Calculated properties

r²SCAN+SOC run on Rh3In (I4/mmm, tetragonal), (100) surface, 7.9 Å slab finished: work function Φ = 4.79 eV
GGA-PBEsol run on CoPtNi2 (P4mm), (110) surface, 3.7 Å film finished: work function Φ = 5.27 eV
r²SCAN run on PdAgF4 (C2/m, monoclinic), (100) surface, 7.1 Å slab (remark: doubtful) finished: work function Φ = 6.67 eV
GGA-PBEsol run on GeTiTe3, free-standing 2D crystal finished: work function Φ = 4.50 eV